Calculated properties

LaNb3S6 (lanthanum niobium sulfide) in P6322, temperature: 900, carriers: holes, doping: 19 by strained cells' stresses (r2SCAN+rVV10) -> longitudinal modulus, as AMSET was given it 155 GPa
Tl2SiTe2Se in P21/c by HSE -> calculated least direct gap 1.04 eV
Bi2TeSe2 in P-3m1 by r²SCAN -> density 7.14 g/cm³, energy above competing phases 43 meV/atom, cohesive energy 2.72 eV/atom [measured: Bi2TeSe2 (tetradymite structure, R-3m): density = 7.94 g/cm³ (from X-ray cell)]
GaSb3O6 in P21 by r2SCAN+rVV10 -> formation energy -1.55 eV per atom
Ni3Mo5Si6N12F12 in Pm by r2SCAN+rVV10 -> volume 11.0 Å³ per atom
Cu2Re3O9 (copper rhenium oxide) in P6/mmm by r2SCAN, for the best-conducting or the mean polarisation -> energy of the lowest plasmon for the best-conducting or the mean polarisation 2.60 eV
Lu-Pd-Ag compound LuPd2Ag2 in C2/m, spin-orbit: if heavy by Ziman's formula (on r2SCAN's electron-phonon coupling, with PBEsol's spin-orbit correction) -> rise of the phonon-limited resistivity with temperature at 300 K in r2SCAN, with any correction for spin-orbit coupling 0.346 % per K
Y10AuP5S4 in P4/mmm, (1 1 0)-oriented surface by r²SCAN -> surface energy 0.76 J/m²
Sc3MnCo4Ru4Al4 in P-43m by r²SCAN -> bulk modulus 148 GPa
Cu2Ti2GeO8 in C2/m by a learned potential, harmonic, on a structure that the potential relaxed and DFT didn't -> lowest optical phonon at Γ (negative if imaginary) by a learned potential 75 cm⁻¹, highest phonon at Γ without the LO shift by a learned potential 732 cm⁻¹, lowest phonon among the waves that double the cell (negative if imaginary) by a learned potential 69 cm⁻¹, most imaginary phonon (negative, or 0 if there is none) by a learned potential 0 cm⁻¹, top of the phonon spectrum by a learned potential 793 cm⁻¹, mean phonon frequency by a learned potential 393 cm⁻¹
SrCaIn4Sb2As2 in P-3m1 by HSE06+D3 -> net magnetic moment 0.00 μB per atom
PaTe5 in Cmcm by r2SCAN+rVV10 -> density 6.94 g/cm³, energy above competing phases 84 meV/atom, cohesive energy 3.69 eV/atom, states at Fermi level 0.49 per eV per atom
CsSbP2S6 in P3, (10-10)-oriented surface by r2SCAN+rVV10 (remark: perhaps lowered by a distortion) -> surface energy 0.27 J/m²
Nd3ON2 in Immm by r²SCAN -> bulk modulus 148 GPa
KLiMgSiS4 in Pca21 by r2SCAN+rVV10 -> formation energy -1.34 eV per atom
CaHfNi2BiSb in P-4m2 by r²SCAN -> formation energy -0.66 eV per atom
Ag3AsSe4 in Pmn21 by r2SCAN+rVV10, harmonic -> lowest phonon among the waves that double the cell (negative if imaginary) by r2SCAN 13 cm⁻¹, highest phonon at Γ without the LO shift by r2SCAN 279 cm⁻¹, lowest optical phonon at Γ (negative if imaginary) by r2SCAN 7 cm⁻¹, mean phonon frequency by r2SCAN 121 cm⁻¹, zero-point energy by r2SCAN 22.6 meV per atom, ratio of the lowest phonon gap's upper edge to its lower (1 if there is no gap) by r2SCAN 1.28
cubic perovskite CsVF3 by HSE -> net magnetic moment 0.00 μB per atom
Mg-Ni compound MgNi in Pm-3m by r²SCAN -> mean linear thermal expansion at 300 K in the full quasi-harmonic approximation by r2SCAN 16.2 10⁻⁶/K, share of the positive part of the expansion at 300 K that modes with a negative Grüneisen parameter cancel, by r2SCAN 0.00 %
X1-Nd2SiO5 by r²SCAN (remark: 4f moments left out) -> net magnetic moment 0.00 μB per atom
Tl2Ca2O5 (thallium calcium oxide) in C2/m, temperature: 300 by Boltzmann equation in PET-MAD, on a structure that the potential relaxed and DFT didn't -> share of the lattice thermal conductivity that is tunnelling between modes at 300 K by the Boltzmann equation in a learned potential 18.37 %, share of the heat-carrying phonons' scattering that is by four-phonon collisions at 300 K by the Boltzmann equation in a learned potential 9.0 %, free path beyond which half of the heat is carried at 300 K by the Boltzmann equation in a learned potential 8.8 nm, lattice thermal conductivity along a at 300 K by the Boltzmann equation in a learned potential 1.99 W/(m K), lattice thermal conductivity along b at 300 K by the Boltzmann equation in a learned potential 3.95 W/(m K), lattice thermal conductivity along c at 300 K by the Boltzmann equation in a learned potential 1.58 W/(m K)
CaLaSiI3 in P3m1 by r²SCAN -> bulk modulus 14 GPa
monoclinic Cu2SiS3 by r²SCAN -> volume 17.4 Å³ per atom
SrGe2 (strontium germanide) in I41/amd, (1 1 4)-oriented surface by r²SCAN -> work function 3.42 eV